Computed values

compound  symmetry  case  functional  work function [eV]
MgRh3Ge2  Pnma  (101) surface  r2SCAN meta-GGA  4.17
Sc6HfZr2N6  P-31m  (2-1-11) surface  r2SCAN+rVV10  2.99
Zr9C6As4  P-3m1  (0001) surface  r2SCAN meta-GGA  5.10
Ti2TcFe  R-3m  (01-18) surface  r2SCAN meta-GGA  4.58
LaPdPt2  R-3m  (10-14) surface  GGA-PBEsol  3.41
Ta3Au4  I4/mmm  (001) surface  r2SCAN meta-GGA  4.15
Hf2S  P6_3/mmc  (0001) surface  r2SCAN+rVV10  5.13
MgZrRh2  Fm-3m  (331) surface  r2SCAN meta-GGA  3.95
HfTa3  Fm-3m  (331) surface  r2SCAN+rVV10  4.10
KAu3Ga4  P4/mmm  (102) surface  r2SCAN meta-GGA  3.74
IrSiTe  C2/c  (110) surface  r2SCAN+rVV10  4.84
Cd2Sn7Te10  R-3m  (0001) surface  r2SCAN meta-GGA  6.11
Mg2MoB4  R-3m  (0001) surface  DFT-LDA  4.51
BaCoGa6  P4/mmm  (110) surface  r2SCAN meta-GGA  3.67
Heusler Co2VSi  -  (111) surface  r2SCAN meta-GGA  4.84
ScNi4Si  Cmmm  (221) surface, spin-restricted  r2SCAN meta-GGA  4.18
Hf2V2Si3  P21/c  (11-1) surface  r2SCAN meta-GGA  4.03
Li2CuGa4  P4/mmm  (112) surface  r2SCAN meta-GGA  3.81
KWO3  P6_3/mmc  (10-10) surface  r2SCAN+rVV10  2.80
Nb2MoAu2  I4/mmm  (107) surface  r2SCAN+rVV10  4.65
OsIr2  P3_112  (0001) surface  r2SCAN+rVV10  5.56
YPt4B  P6/mmm  (10-12) surface  r2SCAN meta-GGA  4.64
Li5Bi4S9  I4/mmm  (101) surface  r2SCAN+rVV10  5.02
Ti7Al13  P4/mmm  (113) surface  r2SCAN meta-GGA  4.24